When Pd at the Σ3 (112)[1-10] symmetric tilt grain boundary of bcc Mo (0.73 nm² per solute atom) is calculated with r2SCAN (remark: only its sign was checked against measurements), the Rice-Wang change in cleavage work per impurity atom (negative when embrittling), impurity at its minimum-energy site on either cleaved surface is -1.11 eV and the ΔW_sep (solute at its lowest-energy fracture-surface site) is -0.24 J/m2.
We ran r2SCAN on Ag at the Σ5 (310)[001] symmetric tilt grain boundary in fcc Cu (one solute atom per 0.81 nm²) (remark: only its sign was checked against measurements) and found that its Rice-Wang change in work of separation per solute atom, solute left in its as-cleaved position (negative if embrittling) is 0.09 eV and its work of separation with solute minus that without, per area (solute not moved to another surface site after cleavage) is 0.02 J/m2.